When a Zn atom (bonded to 4 O; 3.46 Å from the defect) at an O vacancy (charge +2; the missing O was bonded to 1 Ga and 3 Zn; nearest metals Ga at 2.3 Å, Zn at 2.6 Å, Zn at 3.1 Å, Zn at 3.5 Å and Ga at 3.6 Å) in low-density a-InGaZnO4 model with ρ = 5.53 g·cm⁻³ is calculated with r2SCAN meta-GGA (remark: such values missed their lab check; a learned potential made the glass; the sign means little, as η is near 1), the ⁶⁷Zn quadrupole coupling C_Q (eQV_zz/h) is -25.9 MHz and the η (EFG) is 0.98.